Computed values

- TiSi$_5$C$_6$ (No. 146): PET-OMAD-S (machine-learned potential) G$_{VRH}$ 129.2 GPa, VRH Young's modulus 319.0 GPa, C11 393.8 GPa, C12 139.9 GPa, C13 93.04 GPa, C33 365.5 GPa
- TiPdIrAu (No. 119): HSE06 V/N 15.2 Å3/atom
- In4GaP3As2 (Imm2), on the lattice of In4GaP3Sb2: r2SCAN (remark: doubtful: the gap is so narrow that the bands may be crossed or inverted) theoretical band-gap energy 0.12 eV
- Mg$_2$TeO$_5$ (No. 63): PBEsol (remark: doubtful: two programs disagree under PBEsol) G$_{VRH}$ 61.82 GPa, VRH Young's modulus 159.1 GPa, Poisson's ratio (Hill) 0.287, transverse sound velocity v$_t$ of the polycrystalline aggregate 3.781 km s⁻¹, elastic-constant Debye temperature T$_D$ 543.9 K
- Sc3AlN4 (Cmmm), -1.5% biaxial strain in the (001) plane: PBEsol strain energy per atom 7.650 meV per atom, mean in-plane stress (negative in compression) -7.856 GPa
- RaTe$_3$ (No. 113): PBEsol (remark: doubtful) average electronic part of the relative permittivity 16.82, direction-averaged n(0) 4.102
- Br6 Li2 Rb1 Sb1 (R3̄): vdW-DF-cx V/N 32.3 Å3/atom
- Cd$_2$AsCl (No. 122): PBEsol+D3 direction-averaged hole mass m$_h$ (harmonic mean) 3.523 mₑ, C11 40.96 GPa, C12 47.97 GPa, C13 44.90 GPa, C33 72.91 GPa
- HfZrSn (No. 107): PET-OMat-S (machine-learned potential) wavenumber of the lowest-lying optical phonon at the Brillouin zone centre (negative if imaginary) 136.0 cm-1
- ZrAu4 (I4/m): PET-OMAD-S (machine-learned potential) ω$_{max}$(Γ) of the simulation cell 180.0 cm-1
- TaTiC (No. 8): PET-OMat-S (machine-learned potential) V/N 13.5 Å3/atom
- Ba2Ca4HfO8 (I4/mmm): PBEsol average electronic part of the relative permittivity 3.816, direction-averaged n(0) 1.953, birefringence (n$_e$ − n$_o$) -0.006
- ordered Si$_{0.5}$Ge$_{0.5}$ (No. 187), -0.5% biaxial strain parallel to (0001): GFN1-xTB (tight binding) strain energy per atom 0.591 meV per atom, mean in-plane stress (negative in compression) -0.828 GPa
- zinc blende cadmium telluride (No. 216): DD-RSH-CAM+SOC theoretical band-gap energy 1.50 eV; vs experiment: band gap = 1.5 eV (bulk)
- Ag$_2$CdGeTe$_2$Se$_2$ (No. 5): HSE06 theoretical band-gap energy 0.73 eV
- Sr$_2$Ru$_2$NiIrAs$_4$ (No. 21): HISS theoretical band-gap energy 0.00 eV
- Ag$_2$ZnSiS$_2$TeSe (No. 8): BEEF-vdW V/N 25.0 Å3/atom
- In$_2$CO (No. 115): PBEsol C33 106.5 GPa, C44 64.38 GPa, Poisson's ratio (Hill) 0.317, isotropic aggregate V$_P$ 5.074 km s⁻¹, transverse sound velocity v$_t$ of the polycrystalline aggregate 2.626 km s⁻¹, elastic-constant Debye temperature T$_D$ 346.4 K
- 1:2 ordered perovskite barium calcium tantalate: PBEsol (remark: doubtful: two programs disagree under PBEsol) static dielectric constant ε$_0$ 72.9; vs experiment: static permittivity = 30 (perovskite, ceramic, microwave, 7 GHz)
- CdZn$_3$Te$_2$S$_2$ (No. 38): r2SCAN+D3(BJ) (remark: doubtful) static dielectric constant ε$_0$ 10.1
- Ti2HfN3 (Immm): HSE06 (remark: without LO-TO splitting) maximum zone-center phonon frequency (no LO-TO splitting) 597 cm-1
- BaPtInSn$_2$ (No. 44), -1.6% biaxial strain parallel to (001): HSE06 theoretical band-gap energy 0.00 eV
- B2 nickel monoaluminide, shear strain of +2.25% between the [001] and [110] directions: PET-OMAD-S (machine-learned potential) strain energy per atom 2.073 meV per atom, τ 2.535 GPa
- BeCu2BrCl3 (Cm), -0.8% biaxial strain in the (010) plane: PET-OMat-S (machine-learned potential) (remark: without LO-TO splitting) maximum zone-center phonon frequency (no LO-TO splitting) 526 cm-1